First-principles data

Formula	Space group	Case	Theory	Remark	Result
SnHgAg2STe3	Cm	Ge replacing Sn, 1 in 4	DFT-PBEsol	-	theoretical occupied-unoccupied gap 0.000 eV
W2Ru3Ir3	Pm	Pd substituting for Ir (site 3 of 3), 1 in 12	r2SCAN+SOC	doubtful: it includes the strain energy of another functional's geometry	substitutional energy 0.82 eV
Zr5Te6	P-3m1	-	GAM	doubtful: it includes the strain energy of another functional's geometry	formation energy per atom -0.39 eV/atom
ordered Mg0.5Cd0.25Hg0.25Se	P3m1	-	N12	-	theoretical minimum vertical band gap 0.569 eV
Ni7Si	Fm-3m	-	PBEsol+DMFT	-	highest long-lived on-site d-electron moment in the paramagnetic (PM) phase 0.259 μ_B; maximum instantaneous local moment of a d shell 1.044 μ_B
Zn3Cd4S7	Imm2	Se replacing S (site 1 of 7), 7.14% Se	DFT-HSE06	-	theoretical width of the largest electronic gap close to E_F 2.296 eV; theoretical occupied-unoccupied gap 2.296 eV
Ag3Hg2In3Te6Se2	P1	-	PET-MAD-S 1.6 (machine-learned potential)	-	max. Γ phonon freq. (computed cell) 188.9 cm^-1; Ag3Hg2In3Te8–Ag3Hg2In3Se8 mixing energy (P-4 endmembers as reference) 6.973 meV atom⁻¹
CoIrTi4	P4/mmm	-	DFT-r2SCAN	-	net spin moment 0.09 μ_B/atom